Computed values

VGaO3 (Cmcm), (010) surface, 12.1 Å film | HSE06 (remark: not the ground state) | mean nearest-neighbour distance: 1.867 Å | slab thickness between the outermost nuclei: 10.29 Å | shortest interatomic distance d_min: 1.823 Å
PdAg4Sn (C2/m), (100) surface, 8.6 Å film | r²SCAN | mean nearest-neighbour distance: 2.758 Å | slab thickness between the outermost nuclei: 6.985 Å | shortest interatomic distance d_min: 2.723 Å
Pd3Te2 (100) (Cmcm), slab thickness = 3.9 Å | r²SCAN | mean nearest-neighbour distance: 2.571 Å | slab thickness between the outermost nuclei: 4.666 Å | shortest interatomic distance d_min: 2.547 Å
Ni3CoNb2 (10-10) (P6_3/mmc), slab thickness = 8.2 Å | PBEsol | mean nearest-neighbour distance: 2.442 Å | slab thickness between the outermost nuclei: 6.932 Å | shortest interatomic distance d_min: 2.271 Å
Ru2O5 (100) (C2/m), slab thickness = 7.7 Å | r²SCAN | mean nearest-neighbour distance: 1.859 Å | slab thickness between the outermost nuclei: 5.921 Å | shortest interatomic distance d_min: 1.773 Å
GaInNAs (010) (Cm), slab thickness = 5.5 Å | r²SCAN | mean nearest-neighbour distance: 2.087 Å | slab thickness between the outermost nuclei: 4.743 Å | shortest interatomic distance d_min: 1.838 Å
Ni2CoFe2Mn (110) (P4mm), slab thickness = 5.2 Å | PBEsol | mean nearest-neighbour distance: 2.426 Å | slab thickness between the outermost nuclei: 4.090 Å | shortest interatomic distance d_min: 2.376 Å
Ag2Mn2AsS6 (110) (C2/m), slab thickness = 5.1 Å | PBEsol (remark: not the ground state) | mean nearest-neighbour distance: 2.297 Å | slab thickness between the outermost nuclei: 3.462 Å | shortest interatomic distance d_min: 2.217 Å
Mo3Ti (010) (Cmmm), slab thickness = 6.7 Å | r²SCAN | mean nearest-neighbour distance: 2.685 Å | slab thickness between the outermost nuclei: 4.599 Å | shortest interatomic distance d_min: 2.662 Å
MnAl (Pm-3m), (110) surface, 18.5 Å film | r²SCAN | mean nearest-neighbour distance: 2.614 Å | slab thickness between the outermost nuclei: 17.61 Å | shortest interatomic distance d_min: 2.586 Å
ordered Mg0.5Hg0.5S (010) (Cm), slab thickness = 6.2 Å | HSE06 | mean nearest-neighbour distance: 2.421 Å | slab thickness between the outermost nuclei: 4.446 Å | shortest interatomic distance d_min: 2.366 Å
Ba6PN2 (010) (C2/m), slab thickness = 8.2 Å | r²SCAN | mean nearest-neighbour distance: 2.590 Å | slab thickness between the outermost nuclei: 6.681 Å | shortest interatomic distance d_min: 2.451 Å